First-principles data

- rhombohedral CaCu2Ni [R3m]: HSE06 electronic DOS in a window of about ±0.2 eV centered on the Fermi energy 0.336 states/eV per atom, average Fermi velocity 7.465 10⁵ m/s
- rhombohedral Al4CuRu [R-3m]: LDA electronic DOS in a window of about ±0.2 eV centered on the Fermi energy 0.378 states/eV per atom
- trigonal P2Zn [P-3m1]: SOGGA electronic DOS in a window of about ±0.2 eV centered on the Fermi energy 0.284 states/eV per atom, average Fermi velocity 9.436 10⁵ m/s
- orthorhombic GeZr [Cmcm], under biaxial strain of +1.5% in the (001) plane: HSE06 electronic DOS in a window of about ±0.2 eV centered on the Fermi energy 0.281 states/eV per atom, average Fermi velocity 4.913 10⁵ m/s, elastic strain energy 6.458 meV per atom, average in-plane normal stress (+ tensile, − compressive) 3.500 GPa
- tetragonal CdSe4Sn3 [P4/mmm]: r²SCAN+SOC electronic DOS in a window of about ±0.2 eV centered on the Fermi energy 0.077 states/eV per atom
- tetragonal CdLa3Y2 [P4/mmm]: PBEsol electronic DOS in a window of about ±0.2 eV centered on the Fermi energy 1.401 states/eV per atom, unscreened plasma energy averaged over polarisation directions 3.251 eV, ωp (basal plane) 3.654 eV, c-axis Drude plasma frequency 2.239 eV, orientation-averaged ρλ product 16.06 10⁻¹⁶ Ω m², ρ0λ within the basal plane 13.07 10⁻¹⁶ Ω m²
- tetragonal IrMo [P4/mmm]: PBEsol+SOC electronic DOS in a window of about ±0.2 eV centered on the Fermi energy 0.537 states/eV per atom, average Fermi velocity 6.965 10⁵ m/s
- trigonal BaH2In2 [P-3m1]: HSEsol electronic DOS in a window of about ±0.2 eV centered on the Fermi energy 0.031 states/eV per atom, polycrystalline shear modulus in the Voigt-Reuss-Hill approximation 34.55 GPa, E_Hill 80.28 GPa, elastic tensor component C11 112.3 GPa, elastic tensor component C12 26.50 GPa, elastic tensor component C13 16.50 GPa
- hexagonal C2STa4Zn [P-6m2]: LDA electronic DOS in a window of about ±0.2 eV centered on the Fermi energy 0.434 states/eV per atom
- cubic Cu4InLi [F-43m]: LDA electronic DOS in a window of about ±0.2 eV centered on the Fermi energy 0.428 states/eV per atom
- rhombohedral Cr3MoNb2 [R-3m], under biaxial strain of +1% in the (0001) plane, other dimensions fixed: rev-vdW-DF2 electronic DOS in a window of about ±0.2 eV centered on the Fermi energy 1.286 states/eV per atom
- anti-CdI2-type Ti2O [P-3m1], -1% uniaxial strain along [1-100]: HISS electronic DOS in a window of about ±0.2 eV centered on the Fermi energy 0.229 states/eV per atom, average Fermi velocity 5.504 10⁵ m/s, elastic strain energy 1.176 meV per atom, stress along the uniaxial loading direction (positive for tension) -3.310 GPa
- tetragonal AsCuGaPd4 [P4/mmm]: PBEsol (remark: doubtful) electronic DOS in a window of about ±0.2 eV centered on the Fermi energy 0.450 states/eV per atom
- tetragonal BaGe3Pd [I4mm], uniaxial [110] strain of -2%: optB88-vdW electronic DOS in a window of about ±0.2 eV centered on the Fermi energy 0.410 states/eV per atom, elastic strain energy 2.375 meV per atom, stress along the uniaxial loading direction (positive for tension) -1.563 GPa
- monoclinic CrTa5 [C2/m], uniaxial [001] strain of +1%: r2SCAN electronic DOS in a window of about ±0.2 eV centered on the Fermi energy 1.139 states/eV per atom, elastic strain energy 0.913 meV per atom, stress along the uniaxial loading direction (positive for tension) 1.732 GPa
- trigonal Br6InMnV [P312]: PBEsol+SOC electronic DOS in a window of about ±0.2 eV centered on the Fermi energy 0.581 states/eV per atom, maximum local spin moment 4.313 Bohr magnetons, magnitude of the largest atomic orbital magnetic moment 0.047 Bohr magnetons
- trigonal Al6CuRu2 [P-3m1]: r²SCAN+SOC electronic DOS in a window of about ±0.2 eV centered on the Fermi energy 0.407 states/eV per atom
- orthorhombic Nb2Pd3Pt [Pmm2]: optB88-vdW electronic DOS in a window of about ±0.2 eV centered on the Fermi energy 0.641 states/eV per atom
- tetragonal AsCu2GeY [I4mm]: SG4 electronic DOS in a window of about ±0.2 eV centered on the Fermi energy 0.479 states/eV per atom
- tetragonal AuGeIn2Sr [I4mm]: PBEsol electronic DOS in a window of about ±0.2 eV centered on the Fermi energy 0.268 states/eV per atom, unscreened plasma energy averaged over polarisation directions 4.491 eV, ωp (basal plane) 5.106 eV, c-axis Drude plasma frequency 2.893 eV, orientation-averaged ρλ product 21.94 10⁻¹⁶ Ω m², ρ0λ within the basal plane 17.12 10⁻¹⁶ Ω m²
- trigonal MoV5 [P-3m1], under biaxial strain of +1.2% in the (0001) plane: PBEsol electronic DOS in a window of about ±0.2 eV centered on the Fermi energy 1.381 states/eV per atom, average in-plane normal stress (+ tensile, − compressive) 1.697 GPa
- MgLaCu2 [Fm-3m]: HSE06 electronic DOS in a window of about ±0.2 eV centered on the Fermi energy 0.769 states/eV per atom, average Fermi velocity 4.685 10⁵ m/s
- hexagonal C2InSiTi4 [P-6m2]: HISS electronic DOS in a window of about ±0.2 eV centered on the Fermi energy 0.284 states/eV per atom
- tetragonal AuBaMg [P4/nmm]: v2-sregTM electronic DOS in a window of about ±0.2 eV centered on the Fermi energy 0.729 states/eV per atom
- Ti4CoPd [P4/mmm]: r2SCAN electronic DOS in a window of about ±0.2 eV centered on the Fermi energy 0.664 states/eV per atom, near-EF spin polarization 7.01 %, maximum local spin moment 1.247 Bohr magnetons
- orthorhombic GeNiY2 [Amm2]: PBEsol electronic DOS in a window of about ±0.2 eV centered on the Fermi energy 0.705 states/eV per atom, average Fermi velocity 2.589 10⁵ m/s, polycrystalline shear modulus in the Voigt-Reuss-Hill approximation 39.77 GPa, E_Hill 103.0 GPa, νH 0.295, isotropic aggregate VP 4.729 km s⁻¹
- hexagonal AgAuZn2Zr2 [P-6m2]: r2SCAN electronic DOS in a window of about ±0.2 eV centered on the Fermi energy 0.548 states/eV per atom
- rhombohedral Ca2Rh3Sb [R-3m]: LDA electronic DOS in a window of about ±0.2 eV centered on the Fermi energy 0.559 states/eV per atom
- trigonal Al2BGaSb4 [P3m1]: r²SCAN-L electronic DOS in a window of about ±0.2 eV centered on the Fermi energy 0.035 states/eV per atom
- tetragonal CuNiSn4 [P4/mmm]: HSE12s electronic DOS in a window of about ±0.2 eV centered on the Fermi energy 0.341 states/eV per atom, polycrystalline shear modulus in the Voigt-Reuss-Hill approximation 20.66 GPa, E_Hill 56.93 GPa, elastic tensor component C11 89.26 GPa, elastic tensor component C12 70.33 GPa, elastic tensor component C13 66.22 GPa
- delta-Al3Ni2, ε = -3% along [11-20], all other strain components zero: HISS electronic DOS in a window of about ±0.2 eV centered on the Fermi energy 0.188 states/eV per atom, elastic strain energy 10.66 meV per atom, stress along the uniaxial loading direction (positive for tension) -8.857 GPa
- orthorhombic Mo2Si3Ti [Amm2], uniaxial [010] strain of -0.75%: MS-PBEl electronic DOS in a window of about ±0.2 eV centered on the Fermi energy 0.142 states/eV per atom, elastic strain energy 0.866 meV per atom, stress along the uniaxial loading direction (positive for tension) -2.439 GPa